Simulation summary

We ran PBEsol on HSE06 geometries on a substitutional Co impurity at the Ga site in wurtzite gallium nitride (space group P6_3mc, hexagonal) (charge -1, spin 3/2, about C3v symmetry, nucleus: Ga with 4 N at 1.94 to 1.95 Å, 5.17 Å from the atom with the most spin) (remark: the isotropic part lacks core polarization) and found that its isotropic hyperfine parameter a(⁶⁹Ga) is 1.90 MHz and its anisotropic part (A∥ − a_iso)/2 of the ⁶⁹Ga hyperfine interaction is 0.22 MHz.